According to DFT (r2SCAN), a molybdenum-on-indium substitution paired with a carbon-on-oxygen substitution in c-In2O3 (charge state +3, C1 symmetry) has a C-O bond distance at the defect site of 1.328 Å and a net μ_spin of 0 μB.